DFT results

Ta diffusion in bulk bcc Mo by r2SCAN (remark: this method missed its lab check) -> substitutional tantalum energy relative to the most stable tantalum state there 0.00 eV, energy of the Ta–vacancy complex on Mo sites above the most stable Ta configuration there 3.06 eV